First-principles data

| Formula | Symmetry | Case | Theory | Remark | Result |
|---|---|---|---|---|---|
| 4H-carborundum | - | Sc<sub>Si</sub>–V<sub>C</sub> complex, 4H polytype, charge -2, spin 1/2, on the hexagonal site of C and the quasi-cubic site of Si, about Cs symmetry, nucleus: Si with 3 C at 1.90 to 1.95 Å, 2.73 Å from the atom with the most spin, mean of 2 alike | DFT-HSE06 | the isotropic part lacks core polarization | eigenvalue of A(²⁹Si) closest to zero -244 MHz; ²⁹Si A-tensor principal component of second-largest magnitude -250 MHz; largest-magnitude principal component of A(²⁹Si) -324 MHz |
| aqueous cleavage of the Ge-Si bond of Ge(OH)-Si at a corner of a ten-atom cage cut from silicon and capped with H, as on a (111) face, with Si elsewhere (a cluster model of SiGe) by F⁻ | - | 3 additional explicit water molecules, 1 M etchant, direct pathway without adduct formation | ωB97M-V/SMD//B3LYP-D4 | this method missed its lab check; the change with temperature is unreliable; ωB97M-V's barriers for Ge and SiGe are far above those from measured etch rates | Gibbs free energy barrier at 80 °C (largest rise from the reactants or any preceding minimum) 159.2 kJ mol⁻¹; lg(k/s⁻¹) per bond from Eyring theory at 80 °C and c(etchant) = 1 mol/L -10.7 |
| reaction Al(CH3CH(CH2)CH3)(iPr-amd)* → Al(CH3CH(CH2)CH3)* + iPr-amd* on Al/Cu-terminated θ-CuAl2(101) | - | iPr-amd: N,N'-diisopropylacetamidinate | rev-vdW-DF2 | this method puts whole depositions too far uphill | ΔE<sub>r</sub> (each adsorbed species calculated separately) 0.41 eV |
| m-zirconium oxide | - | N<sub>O</sub>–Sr<sub>Zr</sub> complex, +2 charge state, spin-1/2, at the O site with 3 Zr neighbors at an average distance of 2.09 Å, near-C1 symmetry | PBEsol on HSE06 geometries | - | total spin-up minus spin-down population of the N atoms 0.57 electrons; total spin-up minus spin-down population of the O atoms 0.39 electrons; total spin-up minus spin-down population of the Sr atoms 0.00 electrons; total spin-up minus spin-down population of the Zr atoms 0.03 electrons |
| Br₂ + AlCl₂(SbH₂)(H₂O) → SbH₂Br + AlBrCl₂(H₂O) (in water) | - | 1 mol dm⁻³ in pure water, undissociated forms, no explicit solvent | LC-ωPBE-D3(BJ)/SMD//B3LYP-D4 | checked against only a few measurements | ΔG<sub>rxn</sub> at 25 °C -294.9 kJ mol⁻¹ |
| W(001)/orthorhombic Hf<sub>0.5</sub>Zr<sub>0.5</sub>O<sub>2</sub>/W(001) stack with 6.0 extra O atoms per nm² | - | Zr atom (bonded to 7 O at 2.04 to 2.49 Å; 2.9 Å from the defect's centre; 2.4 Å into the orthorhombic Hf0.5Zr0.5O2 from the electrode's outer plane that the polarization points towards) at a W vacancy (in the electrode's outer plane that the polarization points towards) in a stack | PBEsol ΔSCF on r2SCAN geometries | atoms' shifts narrowly missed their lab check; one small model of the interface; the stack has a lower, rebuilt form; includes a wider rearrangement of the stack; atoms move off their sites; a final state screened by an electron from the metal, up to 1 eV under the poorly screened one; the oxide's binding energies are probably too high | E<sub>B</sub>^F(Zr 3d, solid) − E<sub>B</sub>^V(Zr 3d, ZrF<sub>4</sub> gas) -8.86 eV |
| amorphous In-Ga-Zn oxide (In:Ga:Zn = 2:1:3) | - | O atom (of a hydroxyl; neighbours Zn at 2.01 Å (which has 5 O), Zn at 2.01 Å (4 O), Zn at 2.02 Å (4 O); H at 0.971 Å; 0.97 Å from the defect) at interstitial H (charge +1; as a hydroxyl; nearest metals Zn at 2.2 Å, Zn at 2.4 Å, Zn at 2.4 Å, Zn at 2.5 Å and Zn at 3.2 Å) | r2SCAN ΔSCF | a learned potential made the glass; includes a lasting rearrangement of the glass; without the cell's charged background, about 0.2 eV higher per unit of positive charge | ΔBE(O 1s) relative to the O mean in the defect-free film 1.41 eV |
| molybdenum mononitride | Pnma | In in solid solution, element-rich limits at μ<sub>i</sub> = μ<sub>i</sub>(pure element) or where a vacancy formation energy reaches zero, other compounds neglected | DFT-r2SCAN | not checked against measurements; the perfect host can distort, which makes this less sure; this route is in doubt | activation energy for interstitial diffusion at equilibrium under Mo-rich conditions, referenced to the most stable site 10.72 eV; activation energy for interstitial diffusion at equilibrium under N-rich conditions, referenced to the most stable site 11.75 eV |
| Mn at the coincidence interface of Mo(110) with N-terminated wurtzite AlN(000-1) | - | one solute atom per 0.84 nm², matched at 6:5 surface cells, rotated by 19.5°, AlN strained by 1.4% and -0.6% | DFT-r2SCAN | this method missed its lab check; an idealized interface, with no sites tried inside the AlN; includes a transfer of charge that parted faces wouldn't have | Rice-Wang ΔW<sub>sep</sub> per solute, solute retained on the cleaved AlN surface (< 0 embrittling) -2.32 eV; shift in the work of separation per unit interface area due to segregation, for cleavage leaving the solute on AlN -0.44 J m⁻² |
| zircon (ZrSiO<sub>4</sub>) | - | Be<sub>Si</sub> defect | DFT-r2SCAN | this charge state isn't settled | Q<sub>Bader</sub>(Be), q = +1 1.75 e |
| Al<sub>2</sub>Ti | Cmmm | C<sub>i</sub>–V<sub>Ti</sub> complex, with b the longer of the a and b axes | LAK + defect scattering theory | not checked against measurements | Δρ<sub>0</sub>,avg/c in the dilute limit 49.8 μΩ cm per at.% |
| an O vacancy near the interface of amorphous Al2O3 on β-Ga2O3(-201) | - | 3.4 Å into the amorphous Al2O3 from interface 1, at a site bonded to 3 Al | HISS | one site in one model; a metastable level in HSE06; a lower structure may be missing; the same calculation in HSE06 missed its lab check | (+2/+1) charge transition level above the VBM of β-Ga<sub>2</sub>O<sub>3</sub> 5.29 eV |
| monoclinic HfO<sub>2</sub> (-111) surface after fluorination (18.3 × 10¹⁴ F atoms/cm²) | - | surface Hf atom (bonded to 7 O and F; 5.5 Å below the adsorbate-free surface's top heavy atom) beside intact adsorbed AlMe3, 0.76 nm⁻² coverage | HSE06 ΔSCF on r2SCAN+rVV10 geometries | its lab check passed, but had no case like this; the surface is metastable, as it has a lower form; partly dissociated, with a bond stretched by over 18%; at best metastable, as a reacted form is lower; a bond of the surface opens; less sure for a transition metal in a compound | Hf 4f7/2 core-level shift with respect to the substrate line 0.05 eV |
| an extra Rh atom in amorphous Sc2O3 | - | Fermi level at mid-gap | HSE06 on r2SCAN geometries | not checked against measurements; a learned potential made the glass | preferred charge state 1 e |
| binding of SO<sub>4</sub>²⁻ to [Sn(SO<sub>4</sub>)(H<sub>2</sub>O)<sub>3</sub>] in water to give [Sn(SO<sub>4</sub>)<sub>2</sub>]²⁻ and 3 H<sub>2</sub>O | - | ligand, in any protonation state: sulfate | ωB97M-V/C-PCM//B3LYP-D4 with no outer waters | the same calculation in ωB97M-V/SMD missed its lab check | log₁₀ K<sub>bind</sub> (25 °C) 14.1 |
| subsurface interstitial C under the Si/Ti-terminated Ti5Si3(0001) surface | - | 2.1 C atoms/nm², most stable site 2.15 to 4.3 Å deep | RPBE on rescaled rev-vdW-DF2 geometries | the same calculation in rev-vdW-DF2 missed its lab check on pure metals | absorption energy (C referenced to gas-phase CH<sub>4</sub> − 2 H<sub>2</sub>, negative = exothermic) -0.57 eV; energy relative to adsorbed C -1.82 eV |